DFT results

According to DD-PBE0 on HSE06 geometries, a vacancy of O in monoclinic ZrO2 (P21/c) (charge +1, spin 1/2, on the O site with 3 Zr at a mean 2.09 Å, about C1 symmetry) has a net spin on all the O atoms of 0.33 electrons and a net spin on all the Zr atoms of 0.67 electrons.

At the LC-ωPBE-D3(BJ)/SMD//B3LYP-D4 level, the wet-etch step in which aqueous F⁻ breaks the Si-N bond of the SiCN cluster model Si(NH2)3-NHSi(CH3)3 (3 extra explicit H2O, [etchant] = 1 M, associative pathway) (remark: this method missed its lab check) shows a Gibbs energy of the reactant complex relative to the separated reactants (25 °C) of 29.4 kJ/mol, a Gibbs energy of the first transition state relative to the separated reactants (Si-F forms, 25 °C) of 79.7 kJ/mol, a Gibbs energy of the first intermediate relative to the separated reactants (adduct, 25 °C) of 60.0 kJ/mol, a Gibbs energy of the second transition state relative to the separated reactants (H transfer, 25 °C) of 80.8 kJ/mol, a Gibbs energy of the second intermediate relative to the separated reactants (adduct, 25 °C) of 72.3 kJ/mol and a Gibbs energy of the third transition state relative to the separated reactants (Si-N breaks, 25 °C) of 88.3 kJ/mol.

At the a collision-limit estimate on ωB97M-V//PBE0-D3(BJ) level, the gas-phase reaction GaH2Br → GaH2 + Br (remark: not checked against measurements) shows a log10 of an upper bound on the high-pressure rate constant in s⁻¹ (200 °C) of -25.4, a log10 of an upper bound on the high-pressure rate constant in s⁻¹ (300 °C) of -18.2 and a log10 of an upper bound on the high-pressure rate constant in s⁻¹ (400 °C) of -13.1.

According to r²SCAN ΔSCF, an N atom (bonded to 6 Ti at 2.10 to 2.15 Å; 3.0 Å from the defect's centre; 2.2 Å into the electrode from the electrode's outer plane) at an N vacancy (4.3 Å into the electrode from the electrode's outer plane) in a stack of amorphous Al2O3 capacitor with TiN(001) electrodes and 5.2 excess O atoms per nm² (remark: atoms' shifts narrowly missed their lab check; one small model of the interface; the stack has a lower, rebuilt form) has a core-level N 1s binding-energy shift (relative to the same atom without the defect) of 0.10 eV.

According to DFT (r2SCAN), an In atom (bonded to 6 O at 2.07 to 2.39 Å) in amorphous InGaO_x (In/Ga = 1/2) (no defects, quench #1) (remark: such values missed their lab check, which had only other elements; a learned potential made the glass) has a quadrupole coupling C_Q of ¹¹⁵In of 239 MHz and a field-gradient asymmetry η of 0.72.

According to r²SCAN-D4//ωB97X-D3(BJ), the gas-phase dissociative electron attachment e⁻ + AsH2(NEtMe) → AsH(NEtMe) + H⁻ (remark: not checked against measurements) has a thermochemical threshold energy at 0 K of 2.03 eV.

At the transition-state theory on rev-vdW-DF2//r²SCAN+rVV10 level, the reaction [C2H5O]* + Hf(NMe2)4 → NMe2* + [C2H5O]Hf(NMe2)3 (Hf(NMe2)4 = tetrakis(dimethylamido)hafnium) at a full inhibitor layer of ethanol (bound by EtOH → C2H5O* + ½ H2; 5.4 per nm²), less one molecule per cell, on bare Co(0001) (1.47 nm² cell, gas at 10 Pa) (remark: not checked against measurements; an unconfirmed saddle; the reference layer relaxed to a lower form; with estimated vibrations) shows a log10 of the net rate per site in s⁻¹, ignoring competing reactions (150 °C) of -21.0, a log10 of the net rate per site in s⁻¹, ignoring competing reactions (250 °C) of -18.0 and a log10 of the net rate per site in s⁻¹, ignoring competing reactions (350 °C) of -15.9.

According to r²SCAN ΔSCF, an O atom (neighbours Ga at 1.89 Å (which has 6 O), In at 2.11 Å (5 O), In at 2.26 Å (4 O); 2.88 Å from the defect) at an O vacancy (charge 0; the missing O was bonded to 2 In and 1 Ga; nearest metals Ga at 1.7 Å, In at 1.9 Å, In at 2.7 Å, In at 3.5 Å and In at 3.6 Å) in am-InGaZnO4 (remark: not checked against measurements; a learned potential made the glass) has a core-level O 1s binding-energy shift (relative to its element's mean in the defect-free film) of -1.21 eV.